We ran HISS on the (110) surface of MgRuCoSi [F-43m] (10.3 Å film) and found that its calculated band-gap energy is 0.00 eV.
When the (110) surface of Sr2Ca [I4/mmm] (14.5 Å film) is calculated with HSE06 (remark: doubtful: it includes the strain energy of another functional's geometry), the surface formation energy is 0.36 J m⁻².
When Ba$_3$Pd$_3$Cu [No. 12] is calculated with r2SCAN, the DOS near E$_F$ (about ±0.4 eV) is 0.361 states/eV per atom.
When Nb$_2$W$_2$Mo (010) [No. 42] (film thickness 9.0 Å) is calculated with HISS (remark: doubtful: it includes the strain energy of another functional's geometry), the surface formation energy is 3.24 J m⁻².
We ran PBEsol on MgScIrNi (110) [No. 216] (film thickness 8.8 Å) and found that its DOS near E$_F$ (about ±0.2 eV) is 0.434 states/eV per atom.
When a neutral O vacancy defect (site 5 of 6) in Rb$_3$VCO$_8$ [No. 8] (26-atom cell, chemical potentials of the pure elements) is calculated with PBEsol, the defect formation enthalpy ΔH$_f$ is 0.20 eV.
We ran rVV10 on a two-dimensional (2D) nanosheet of BSe [No. 42] (1 ML) and found that its VBM depth below vacuum is 5.73 eV.
When BaSr3Se3Te [Pmmm] is calculated with r2SCAN, the hole effective mass (harmonic mean over directions) is 0.484 m_0, the Hill shear modulus is 25.57 GPa, the VRH Young's modulus is 63.31 GPa, the ΔE$_{mix}$ vs. Pmmm Ba$_4$Se$_3$Te and Pmmm Sr$_4$Se$_3$Te is 5.940 meV atom⁻¹, the Poisson's ratio (Voigt–Reuss–Hill average) is 0.238 and the longitudinal sound speed in the polycrystalline material is 3.997 km s⁻¹.
When a neutral Se vacancy defect (site 1 of 5) in ordered In$_{0.5}$Ga$_{0.5}$S$_{0.375}$Se$_{0.625}$ [No. 156] (simulation box of 48 atoms) is calculated with DD-RSH-CAM (remark: doubtful: the k-mesh, or the interpolation on it, may be too coarse), the calculated largest gap near E$_F$ is 1.536 eV and the calculated occupied-unoccupied gap is 1.536 eV.
We ran r2SCAN on a (100) film of Rb2AuCuTe2 (about 8 Å thick (on the ordered crystal's own axes)) and found that its fraction of incident light absorbed by the unsupported film at 193 nm is 7.966 %.
When LiVTiSe$_4$ (010) [No. 8] (film thickness 8.7 Å) is calculated with HSE06 (remark: doubtful), the largest atomic spin magnetic moment is 2.240 μ_B.
We ran PBEsol on Pb at the Sc position in zircon-type ScVO$_4$ [No. 141] (doped with 25% lead) (remark: doubtful) and found that its net μ$_{spin}$ per cell is 0.198 μ_B and its largest atomic spin magnetic moment is 0.041 μ_B.